Calculated properties

Calculations on the band of the O-H stretch of OH bonded to Si (one mode per cell) at the reacting site before the step O-SiMe3* + Sn(NMe2)4 → O-Sn(NMe2)3* + SiMe3(NMe2) (earlier: SiMe3(NMe2) binds at O-H and loses NMe2 as HNMe2) on α-cristobalite SiO2(101) with 4.9 single silanols per nm² (1.6 nm² cell) with rev-vdW-DF2 (remark: such values missed their lab check in r2SCAN+rVV10) yield an ω_harm of 3653 cm-1. Calculations on the band of the rock of CH2 bonded to C and N (mixed with the rock of CH3 bonded to C; the higher in wavenumber of 2 such; one mode per cell) at the reacting site before the step O-H* + O-SiH2(NEt2)* → (O)2SiH2* + HNEt2 (earlier: SiH2(NEt2)2 binds at O-H and loses NEt2 as HNEt2) on amorphous InGaZnO4 with a surface OH density of 6.9 nm⁻² (1.2 nm² per periodic cell) with PBEsol (remark: such values missed their lab check in r2SCAN+rVV10; one small patch, and a learned potential made the glass) yield an ω_harm of 1181 cm-1. With r2SCAN, we obtain for silicon at the aluminum position adjacent to an aluminum vacancy (Si(Al)–V(Al)) in rhombohedral lanthanum aluminium oxide (charge -2, C1 symmetry, local vibrational mode: the only one) (remark: its lab check passed, but had no case like this; may lie within the host's longitudinal optical band) a harmonic vibrational wavenumber of 797 cm-1 and a harmonic LVM frequency ω with ³⁰Si instead of ²⁸Si as the defect Si atom of 794 cm-1. Calculations on iron at the gallium position adjacent to lithium at the gallium position (Fe(Ga)–Li(Ga)) in hexagonal gallium mononitride (charge -2, Cs symmetry, local vibrational mode: the 9th highest of 9, in a phonon gap) with r2SCAN (remark: its lab check passed, but had no case like this) yield a harmonic vibrational wavenumber of 415 cm-1, a harmonic vibrational wavenumber after ⁷Li → ⁶Li substitution of the defect Li atom of 425 cm-1 and a mode wavenumber in the harmonic approximation (one N 2.03 Å from the defect's Li labelled as ¹⁵N rather than ¹⁴N) of 412 cm-1. With RPBE at r2SCAN's lattice, we obtain for Mg on Hf's site next to N on O's site in HfO2 (Pca21) (charge +2, at a 3-fold site of O, C1 symmetry, local vibrational mode: the highest of 2) (remark: its lab check passed, but had no case like this) a harmonic vibrational wavenumber of 1091 cm-1. With rev-vdW-DF2, we obtain for the band of the bend of OH bonded to two Al (the highest in wavenumber of 3 such; one mode per cell) at the reacting site after the step O-H* + O-Hf(OH)3* → (O)2Hf(OH)2* + H2O (earlier: HfCl4 binds at O-H and loses Cl as HCl, then H2O replaces the grafted group's Cl with OH, releasing HCl (three times)) on hydroxyl-terminated α-Al2O3(0001) (15.3 μ-OH/nm²) (1.4 nm² per periodic cell) (remark: such values missed their lab check in r2SCAN+rVV10; the product may have lower forms) an ω_harm of 994 cm-1. Calculations on a vacancy of Sb next to interstitial H in zinc-blende GaSb (F-43m) (charge +2, C3v symmetry, local vibrational mode: the highest of 2, mainly a stretch of Ga-H) with RPBE at r2SCAN's lattice yield a vibrational wavenumber in the harmonic approximation using a cell with 64 sites and a single k point of 1637 cm-1. Calculations on nitrogen at the arsenic position adjacent to the hydrogen interstitial (N(As)–H(i)) in zincblende gallium monoarsenide (F-43m) (charge 0, C3v symmetry, local vibrational mode: the highest of 4, mainly a stretch of N-H) with RPBE at r2SCAN's lattice yield a vibrational wavenumber in the harmonic approximation using a cell with 64 sites and a single k point of 2876 cm-1.